HSE06 on r²SCAN geometries predicts that an O atom (bonded to 1 In and 2 Ga; 2.76 Å from the defect) at an O vacancy holding one H (charge -1; as H on metal; the missing O was bonded to 1 Ga and 2 Zn; nearest metals Zn at 1.3 Å, Zn at 1.6 Å, Ga at 1.7 Å, In at 3.1 Å and Zn at 3.5 Å) in amorphous InGaZnO4 of low density (5.24 g/cm³) (remark: such values missed their lab check; a learned potential made the glass; metals trap two of the electrons, and in HSE06 such forms are almost never as stable as charge +1) has a quadrupole coupling C_Q of ¹⁷O of 6.01 MHz.

LAK on r²SCAN geometries gives an O atom (bonded to 3 In and 1 Zn; to 2 In and 2 Zn without the defect; 3.70 Å from the defect) at interstitial H (charge -1; as a hydroxyl; nearest metals Zn at 2.5 Å, Zn at 2.5 Å, Zn at 2.7 Å, In at 2.9 Å and Zn at 3.1 Å) in amorphous In-Zn oxide (In:Zn = 1:2) (remark: such values missed their lab check; a learned potential made the glass; it may ionize in a larger cell; metals trap two of the electrons, and in HSE06 such forms are almost never as stable as charge +1; includes a lasting rearrangement of the glass) a quadrupole coupling C_Q of ¹⁷O of 5.51 MHz.

LAK on r²SCAN geometries predicts that an O atom (bonded to 4 Ga; 2.56 Å from the defect) at an O vacancy (charge +2; the missing O was bonded to 1 In and 2 Ga; nearest metals Ga at 2.1 Å, Ga at 2.3 Å, Ga at 2.5 Å, In at 2.9 Å and Ga at 2.9 Å) in In-Ga-Zn oxide (amorphous, 1:4:1 metal atomic ratio) (remark: such values missed their lab check; a learned potential made the glass) has a quadrupole coupling C_Q of ¹⁷O of -2.14 MHz.

LAK on r²SCAN geometries predicts that an O atom (of a hydroxyl; neighbours Zn at 1.98 Å (which has 4 O), Zn at 2.00 Å (4 O), Zn at 2.13 Å (4 O); H at 0.968 Å; 0.97 Å from the defect) at interstitial H (charge +1; as a hydroxyl; nearest metals Zn at 2.5 Å, Zn at 2.5 Å, Zn at 2.6 Å, Zn at 2.7 Å and Zn at 2.8 Å) in amorphous indium zinc oxide with an atomic In:Zn ratio of 1:5 (remark: such values missed their lab check; a learned potential made the glass; includes a lasting rearrangement of the glass) has a quadrupole coupling C_Q of ¹⁷O of -7.18 MHz and a field-gradient asymmetry η of 0.11.